First-principles data

| Crystal | Symmetry | System | Method | Computed band gap [eV] |
|---|---|---|---|---|
| orthorhombic AlB₃N₄ | Pmm2, no. 25 | - | HSE06@PBE | 4.1 |
| rhombohedral CuBiAsCl | R3m, no. 160 | at 2 GPa | PBE+D3(BJ) | 0.5 |